Calculated properties

With r²SCAN, we obtain for trigonal Al2C2V3W in P3m1 a total magnetic moment per atom of 0.00 μB/atom.
With GGA-PBE, we obtain for cubic Co5Ge4Li3Mn4 in P-43m a total magnetic moment per atom of 0.91 μB/atom.
With r²SCAN, we obtain for LiAsF6 in R-3 a total magnetic moment per atom of 0.00 μB/atom.
Calculations on trigonal CCaO3 in P321 with HSE yield a total magnetic moment per atom of 0.00 μB/atom.
Calculations on monoclinic GeO6Ta2 in Cc with GGA-PBE yield a total magnetic moment per atom of 0.00 μB/atom.
With r²SCAN, we obtain for cubic AsGePt in P213 a total magnetic moment per atom of 0.00 μB/atom.
With r2SCAN+U+rVV10, we obtain for KNiCrF6 in Imma a total magnetic moment per atom of 0.11 μB/atom.
With r²SCAN, we obtain for orthorhombic GaN3Sc2 in Cmc21 a total magnetic moment per atom of 0.00 μB/atom.
Calculations on scheelite-type CaO4W with r2SCANh yield a total magnetic moment per atom of 0.00 μB/atom.
With r²SCAN, we obtain for rhombohedral Cu14Pt3Y2 in R-3m a total magnetic moment per atom of 0.00 μB/atom.
With GGA-PBE, we obtain for cubic Ca2LiPd in Fm-3m a total magnetic moment per atom of 0.00 μB/atom.
Calculations on rhombohedral AsBa2I in R-3m with HSE yield a total magnetic moment per atom of 0.00 μB/atom.